Y₄Ag in I4/m / r2SCAN / density of states within about 0.4 eV of the Fermi level 1.249 states/eV per atom
HfZrAsP in P6₃mc, selenium replacing phosphorus, 1 out of 8 / mTASK / density of states within about 0.4 eV of the Fermi level 0.253 states/eV per atom
Cd₂OTe in I-42d, neutral oxygen-site vacancy, 32-atom host supercell / r2SCAN / density of states within about 0.4 eV of the Fermi level 0.043 states/eV per atom
Pd₇Ag in Fm-3m, neutral palladium-site vacancy (next to 2 Ag and 10 Pd), 32-atom host supercell / mBEEF / density of states within about 0.4 eV of the Fermi level 1.290 states/eV per atom
CaLa4Te5 in I4/m / SOGGA / density of states within about 0.4 eV of the Fermi level 0.617 states/eV per atom
SnPt₄Se₁₀ in P-3m1 / optB88-vdW / density of states within about 0.4 eV of the Fermi level 0.202 states/eV per atom
PtPd2Al in Fmmm, neutral Pt-on-Al antisite, 32-atom cell / PBEsol / density of states within about 0.4 eV of the Fermi level 0.761 states/eV per atom
2H-NbSe₂, palladium replacing niobium, 1 out of 8 / rVV10 (remark: doubtful: the cell isn't fully relaxed) / density of states within about 0.4 eV of the Fermi level 0.540 states/eV per atom
In₂BPAs₂ in Imm2 / r2SCAN / density of states within about 0.4 eV of the Fermi level 0.063 states/eV per atom
ordered Ge₂.₅Si₂.₅C in P1, neutral germanium-site vacancy (site 4 of 5), 24-atom host supercell / PBEsol / density of states within about 0.4 eV of the Fermi level 0.218 states/eV per atom
W2Ru3Ir3 in Pm, neutral W-on-Ir antisite (site 1 of 3), 32-atom cell / PBEsol / density of states within about 0.4 eV of the Fermi level 0.631 states/eV per atom
ZrMoS₄ in P-3m1 / HSE06 / density of states within about 0.4 eV of the Fermi level 0.164 states/eV per atom
MgSc₄Cu₅ in P4/mmm, neutral scandium-site vacancy (site 1 of 2), 40-atom host supercell / PBEsol / density of states within about 0.4 eV of the Fermi level 0.727 states/eV per atom
Fe₁₁Co in P-6m2, aluminum replacing iron (site 6 of 6), 9.09% Al substitution / r2SCAN / density of states within about 0.4 eV of the Fermi level 0.920 states/eV per atom / spin polarisation near the Fermi level -68.33 % / net spin moment of the cell 29.26 μB / largest spin moment on one atom 2.935 μB
Ba2Mg3Al in R-3m, Sn substituting for Al, 1 in 4 / SCAN / density of states within about 0.4 eV of the Fermi level 0.752 states/eV per atom
MnP-type PtSi, zirconium replacing platinum, 1 out of 16 / HSE06 / density of states within about 0.4 eV of the Fermi level 0.227 states/eV per atom